monoclinic MoNb2S6 (C2/m) by r2SCAN+rVV10 → mean Bader charge (Nb) 1.88 e, mean Bader charge (Mo) 1.20 e, mean Bader charge (S) -0.83 e
TaZn3Ga3 (R-3m) by r2SCAN → mean Bader basin volume (Ta) 15.9 Å³, mean Bader basin volume (Zn) 16.1 Å³, mean Bader basin volume (Ga) 17.4 Å³
orthorhombic FeMo2B2 (Immm) by r2SCAN (remark: metallic, and in good metals electrons carry most of the heat) → bulk over shear modulus 1.53, longitudinal sound speed 7.86 km/s, transverse sound speed 4.64 km/s, mean sound speed 5.14 km/s, Debye temperature 702 K, minimum lattice thermal conductivity 2.0 W/(m K)
hexagonal CuZrP (P-6m2) by r2SCAN → plasma frequency 2.01 eV, rms Fermi velocity 4.63 ×10⁵ m/s, resistivity times mean free path 60.9 ×10⁻¹⁶ Ω m², lowest plasma frequency 1.99 eV, highest plasma frequency 2.03 eV, resistivity times mean free path along best axis 59.6 ×10⁻¹⁶ Ω m²